DFT results

Formula & Space group & Case & Method & Remark & Si-29 contact hyperfine constant [MHz] & Anisotropic part b of the silicon-29 hyperfine interaction (where A∥ = a + 2b) [MHz] \\
\hline
diamond cubic silicon & Fd$\bar{3}$m & $\mathrm{Sn_{Si}}$-$\mathrm{Fe_{i}}$ complex, charge +1, spin 3/2, about C2v symmetry, nucleus: Si with 4 Si at 2.35 to 2.36 Å, 4.55 Å from the atom with the most spin, mean of 2 alike & PBEsol on HSE06 geometries & the isotropic part lacks core polarization & -3.04 & -0.39 \\
4H-silicon carbide & P6$_3$mc & $\mathrm{As_{Si}}$-$\mathrm{H_{i}}$ complex, 4H polytype, charge +1, spin 1/2, on the quasi-cubic site of Si, about Cs symmetry, nucleus: Si with 4 C at 1.87 to 1.89 Å, 3.04 Å from the atom with the most spin, mean of 2 alike & DD-PBE0 on HSE06 geometries & this charge is never the stable one; the isotropic part lacks core polarization & -22.2 & -2.26 \\
low quartz (silica) & - & $\mathrm{Sc_{Si}}$ defect, charge 0, spin 1/2, about C1 symmetry, nucleus: Si with 4 O at 1.59 to 1.63 Å, 4.18 Å from the atom with the most spin & PBEsol on HSE06 geometries & HSE06, which gave the structure, may spread the hole too far; the isotropic part lacks core polarization & 7.09 & -0.56 \\
beta-silicon nitride & - & $\mathrm{N_{Si}}$ defect, charge -2, spin 1/2, about C1 symmetry, nucleus: Si with 4 N at 1.71 to 1.74 Å, 2.52 Å from the atom with the most spin & DD-PBE0 on HSE06 geometries & the isotropic part lacks core polarization & -50.0 & -3.43 \\